Calculated properties

DFT-PBEsol gives tungsten phosphide [P63mc, no. 186] a near-Fermi-level density of states (DOS, window half-width ≈ 0.2 eV) of 0.655 states/eV per atom.
rVV10 gives Ir2TiHfSi4 [Pm, no. 6] (ε = -3% along [010], all other strain components zero) a near-Fermi-level density of states (DOS, window half-width ≈ 0.2 eV) of 0.560 states/eV per atom, a strain energy per atom of 8.837 meV per atom and a σ_uniaxial (tensile > 0) of -6.384 GPa.
optB88-vdW gives Pt3SSe5 [P3m1, no. 156] a near-Fermi-level density of states (DOS, window half-width ≈ 0.2 eV) of 0.203 states/eV per atom.
SCAN predicts that niobium [Im-3m, no. 229] (under 2 GPa) has a near-Fermi-level density of states (DOS, window half-width ≈ 0.2 eV) of 1.453 states/eV per atom and an average electron speed at the Fermi level of 5.844 10⁵ m/s.
WC gives alpha-titanium (+1.5% [1-100] uniaxial strain) a near-Fermi-level density of states (DOS, window half-width ≈ 0.2 eV) of 1.117 states/eV per atom.
rSCAN gives BiPtRhLi [F-43m, no. 216] (under 9 GPa) (remark: doubtful: the average over energy may be far from the value at the Fermi level itself, and can even change the other way) a near-Fermi-level density of states (DOS, window half-width ≈ 0.2 eV) of 0.819 states/eV per atom.
optB88-vdW gives BiCuOTe [P4/nmm, no. 129] (+2% (100) biaxial strain) (remark: doubtful) a near-Fermi-level density of states (DOS, window half-width ≈ 0.2 eV) of 0.111 states/eV per atom.
DFT-PBE gives HfTaC2 [P4/mmm, no. 123] (under 5 GPa) a near-Fermi-level density of states (DOS, window half-width ≈ 0.2 eV) of 0.259 states/eV per atom and an average electron speed at the Fermi level of 8.203 10⁵ m/s.
DFT-r2SCAN predicts that a sheet of Ti2Sn2MoSe10 has a near-Fermi-level density of states (DOS, window half-width ≈ 0.2 eV) of 0.428 states/eV per atom.
DFT-PBE gives Pt2CoFeB4 [Pm, no. 6] (+1.6% (100) biaxial strain) (remark: doubtful: the average over energy may be far from the value at the Fermi level itself, and can even change the other way) a near-Fermi-level density of states (DOS, window half-width ≈ 0.2 eV) of 0.254 states/eV per atom.
rev-vdW-DF2 gives Ir2ThSi2 [P4/nmm, no. 129] a near-Fermi-level density of states (DOS, window half-width ≈ 0.2 eV) of 0.510 states/eV per atom.
DFT-PBE gives HgPSe2 [R-3m, no. 166] (under 0.5 GPa) a near-Fermi-level density of states (DOS, window half-width ≈ 0.2 eV) of 0.493 states/eV per atom and an average electron speed at the Fermi level of 6.783 10⁵ m/s.
DFT-PBE predicts that Au2InSb3 [P3m1, no. 156] has a near-Fermi-level density of states (DOS, window half-width ≈ 0.2 eV) of 0.554 states/eV per atom.
WC predicts that Ni2PdCoFe6 [P4mm, no. 99] has a near-Fermi-level density of states (DOS, window half-width ≈ 0.2 eV) of 0.958 states/eV per atom, a spin polarization around the Fermi energy of -39.10 % and a highest spin magnetic moment among all atomic sites of 2.733 μ_B.
DFT-r2SCAN predicts that TiHfB2 [Pmn21, no. 31] has a near-Fermi-level density of states (DOS, window half-width ≈ 0.2 eV) of 0.449 states/eV per atom.
DFT-PBEsol predicts that Ni4SiPd3 [Pm, no. 6] has a near-Fermi-level density of states (DOS, window half-width ≈ 0.2 eV) of 1.270 states/eV per atom, a spin polarization around the Fermi energy of -32.88 % and a highest spin magnetic moment among all atomic sites of 0.297 μ_B.